crystal; space group; system; functional; remark; result
CuAl3; Pm-3m; -; DFT-PBE; -; "density of states within about 0.2 eV of the Fermi energy 0.351 states/eV per atom; Fermi velocity averaged over the Fermi surface 12.80 10⁵ m/s"
Hf2ZrTaO8; Amm2; neutral O vacancy (site 6 of 6), 24-atom cell, from the pure elements; DFT-r2SCAN; doubtful: it includes the strain energy of another functional's geometry; defect formation enthalpy ΔHf 5.0 eV
Sc2AlN3; P4/mmm; C substituting for N (next to 2 Al and 4 Sc), 1 in 24; DFT-PBE; -; calculated energy gap between occupied and unoccupied states 0.000 eV
GaSc2YN4; #160; neutral scandium-on-yttrium antisite defect, 32-atom supercell, referenced to the pure elements; PET-MAD-S 1.6+D3(BJ) (machine-learned potential); -; defect formation enthalpy ΔHf -0.7 eV